According to the study of a magnetic slab (r²SCAN), cubic LiMn2Si in F-43m has a calculated surface E_g (insulating spin channel) of 0.00 eV.